DFT results

At the HSE06-D3(BJ)//r2SCAN+rVV10 level, the reaction Ni* + F* + SiCl4(g) → NiCl* + SiFCl3(g) at a top Ni atom (originally bonded to 5 F) on NiF2(110) (1.20 nm² cell) (remark: not checked against measurements; a state may be metastable) shows a ΔE_rxn for the ligand-uptake step of -0.43 eV.
According to r2SCAN+rVV10, the reaction Si* + F* + SiCl4(g) → SiCl* + SiFCl3(g) at a top Si atom (originally bonded to 3 O and 1 F) on amorphous SiO2 with 4.1 F per nm² (1.45 nm² cell) (remark: not checked against measurements; one patch of a glass that a learned potential made) has a ΔE_rxn for the ligand-uptake step of 0.03 eV.
According to r2SCAN+rVV10, the reaction Al* + CH3CN(g) → Al(CH3CN)* at a top Al atom (originally bonded to 3 O and 3 F) on fluorinated α-Al2O3(0001) with 15.3 F/nm² (1.37 nm² slab cell) (remark: not checked against measurements; a state may be metastable) has a ΔE_rxn for the ligand-uptake step of 1.13 eV.
At the HSE06-D3(BJ)//r2SCAN+rVV10 level, the reaction HfBr3* + F* + SiBr4(g) → HfBr4* + SiFBr3(g) at a top Hf atom (originally bonded to 6 F) on HfF4(100) (1.52 nm² slab cell) (remark: not checked against measurements; a state may be metastable) shows a ΔE_rxn for the ligand-uptake step of 0.41 eV.
According to ωB97M-V//r2SCAN+rVV10, the reaction La* + F* + Hhfac(g) → La(hfac)* + HF(g) at a top La atom (originally bonded to 9 F) on LaF3(0001) (1.33 nm² cell) (remark: not checked against measurements) has a ΔE_rxn for the ligand-uptake step of -0.43 eV.
According to RPBE//r2SCAN+rVV10, the reaction InCl3(CH3CN)* + CH3CN(g) → InCl3(CH3CN)2* at a top In atom (originally bonded to 5 O) on bare bixbyite-type In2O3(111) (1.78 nm² slab cell) (remark: not checked against measurements; a state may be metastable) has a ΔE_rxn for the ligand-uptake step of -0.15 eV.
At the rev-vdW-DF2//r2SCAN+rVV10 level, the reaction Hf(CH3)* + F* + CH4(g) → Hf(CH3)2* + HF(g) at a top Hf atom (originally bonded to 6 F) on a-HfF4 (1.39 nm² slab cell) (remark: not checked against measurements; one site of one small amorphous model) shows a ΔE_rxn for the ligand-uptake step of 2.33 eV.
At the ωB97M-V//r2SCAN+rVV10 level, the reaction Al(acac)2* + F* + Hacac(g) → Al(acac)3* + HF(g) at a top Al atom (originally bonded to 5 F) on amorphous AlF3 (1.39 nm² cell) (remark: not checked against measurements; a state may be metastable; crowded by its periodic images; one site of one small amorphous model) shows a ΔE_rxn for the ligand-uptake step of 0.68 eV.
According to HSE06-D3(BJ)//r2SCAN+rVV10, the reaction Hf(C2H5)2* + F* + Zn(C2H5)2(g) → Hf(C2H5)3* + ZnF(C2H5)(g) at a top Hf atom (originally bonded to 5 F and 1 O) on amorphous HfO2 with 6.7 F per nm² (1.19 nm² cell) (remark: not checked against measurements; a state may be metastable; one patch of a glass that a learned potential made; the surface is metastable, as it has a lower form) has a ΔE_rxn for the ligand-uptake step of 1.46 eV.
According to RPBE//r2SCAN+rVV10, the reaction ZnCl2(CH3CN)* + CH3CN(g) → ZnCl2(CH3CN)2* at a top Zn atom (originally bonded to 3 O) on bare wurtzite ZnO(10-10) (1.34 nm² cell) (remark: not checked against measurements; a state may be metastable) has a ΔE_rxn for the ligand-uptake step of 0.26 eV.
According to HSE06-D3(BJ)//r2SCAN+rVV10, the reaction Al(hfac)2* + F* + Hhfac(g) → Al(hfac)3* + HF(g) at a top Al atom (originally bonded to 4 F and 2 O) on a-AlOF (on a reconstructed surface, cell area 1.39 nm²) (remark: not checked against measurements; a state may be metastable; crowded by its periodic images; one site of one small amorphous model) has a ΔE_rxn for the ligand-uptake step of 1.25 eV.
According to r2SCAN+rVV10, the reaction YCl3* + TMEDA(g) → YCl3(TMEDA)* (TMEDA = tetramethylethylenediamine) at a top Y atom (originally bonded to 5 O) on bare bixbyite Y2O3(111) (1.94 nm² cell) (remark: not checked against measurements; a state may be metastable) has a ΔE_rxn for the ligand-uptake step of 0.22 eV.
According to HSE06-D3(BJ)//r2SCAN+rVV10, the reaction Sc(CH3)* + F* + Al(CH3)3(g) → Sc(CH3)2* + AlF(CH3)2(g) at a top Sc atom (originally bonded to 5 F) on ScF3(100) at its fivefold site (1.62 nm² cell) (remark: not checked against measurements; a state may be metastable) has a ΔE_rxn for the ligand-uptake step of 1.11 eV.
According to RPBE//r2SCAN+rVV10, the reaction Zr* + F* + C2H6(g) → Zr(C2H5)* + HF(g) at a top Zr atom (originally bonded to 6 F) on β-ZrF4 (100) surface (1.54 nm² slab cell) (remark: not checked against measurements) has a ΔE_rxn for the ligand-uptake step of 2.57 eV.
At the r2SCAN+rVV10 level, the reaction Ga* + Htfac(g) → Ga(tfac)* + H* (on O) (tfac = trifluoroacetylacetonate) at a top Ga atom (originally bonded to 3 O) on bare (010) surface of β-Ga2O3 (1.37 nm² slab cell) (remark: not checked against measurements; the surface is metastable, as it has a lower form) shows a ΔE_rxn for the ligand-uptake step of -3.30 eV.
According to rev-vdW-DF2//r2SCAN+rVV10, the reaction Ni* + Cl* + CH3OH(g) → Ni(OCH3)* + HCl(g) at a top Ni atom (originally bonded to 5 Cl) on NiCl2(10-14) (1.44 nm² slab cell) (remark: not checked against measurements) has a ΔE_rxn for the ligand-uptake step of 0.38 eV.
According to HSE06-D3(BJ)//r2SCAN+rVV10, the reaction Ni(Me2amd)* + H(Me2amd)(g) → Ni(Me2amd)2* + H* (on O) (Me2amd = N,N'-dimethylacetamidinate) at a top Ni atom (originally bonded to 5 O) on clean (100) surface of NiO (1.38 nm² slab cell) (remark: not checked against measurements; crowded by its periodic images) has a ΔE_rxn for the ligand-uptake step of -0.80 eV.
At the r2SCAN+rVV10 level, the reaction Ti(acac)2* + F* + Sn(acac)2(g) → Ti(acac)3* + SnF(acac)(g) at a top Ti atom (originally bonded to 4 O and 2 F) on fluorinated anatase TiO2(101), with 10.3 F per nm² (1.16 nm² cell) (remark: not checked against measurements; a state may be metastable; crowded by its periodic images) shows a ΔE_rxn for the ligand-uptake step of 0.56 eV.
At the RPBE//r2SCAN+rVV10 level, the reaction Zr* + F* + Ga(NMe2)3(g) → Zr(NMe2)* + GaF(NMe2)2(g) at a top Zr atom (originally bonded to already come out onto the surface, 6.4 Å from its site, and has 6 F) on fluorinated (-111) surface of monoclinic ZrO2 with 18.0 F atoms per nm² (on a reconstructed surface, cell area 1.33 nm²) (remark: not checked against measurements; includes a rearrangement of the surface; the surface has many rebuilt forms, and lower ones may exist; the surface is metastable, as it has a lower form) shows a ΔE_rxn for the ligand-uptake step of 0.81 eV.
According to r2SCAN+rVV10, the reaction Ga(acac)* + F* + Sn(acac)2(g) → Ga(acac)2* + SnF(acac)(g) at a top Ga atom (originally bonded to 5 F) on GaF3(01-12) at its fivefold site (2.01 nm² cell) (remark: not checked against measurements; a state may be metastable) has a ΔE_rxn for the ligand-uptake step of -0.14 eV.
According to r2SCAN+rVV10, the reaction InBr* + F* + SiBr4(g) → InBr2* + SiFBr3(g) at a top In atom (originally bonded to 6 F) on InF3(01-12) (1.17 nm² cell) (remark: not checked against measurements; a state may be metastable) has a ΔE_rxn for the ligand-uptake step of -0.61 eV.
At the HSE06-D3(BJ)//r2SCAN+rVV10 level, the reaction Zn* + NMe3(g) → Zn(NMe3)* at a top Zn atom (originally bonded to 4 Cl) on (100) surface of δ-ZnCl2 (1.82 nm² slab cell) (remark: not checked against measurements) shows a ΔE_rxn for the ligand-uptake step of -0.86 eV.
At the r2SCAN+rVV10 level, the reaction Y(OCH3)2* + F* + CH3OH(g) → Y(OCH3)3* + HF(g) at a top Y atom (originally bonded to 8 F) on YF3(010) (1.66 nm² slab cell) (remark: not checked against measurements; a state may be metastable) shows a ΔE_rxn for the ligand-uptake step of 0.89 eV.
At the HSE06-D3(BJ)//r2SCAN+rVV10 level, the reaction Hf(NMe2)2* + F* + Ga(NMe2)3(g) → Hf(NMe2)3* + GaF(NMe2)2(g) at a top Hf atom (originally bonded to already come out onto the surface, 6.3 Å from its site, and has 6 F) on fluorinated (-111) surface of monoclinic HfO2 with 18.3 F atoms per nm² (on a reconstructed surface, cell area 1.31 nm²) (remark: not checked against measurements; the surface has many rebuilt forms, and lower ones may exist; the surface is metastable, as it has a lower form) shows a ΔE_rxn for the ligand-uptake step of 0.28 eV.